DFT results

DFT-r2SCAN gives Ba2PtSn6 (P-3m1) a V_zz at the Ba nucleus of 0.00 ×10²¹ V/m², a V_zz at the Sn nucleus of -10.9 ×10²¹ V/m² and an EFG asymmetry (Sn) of 0.18.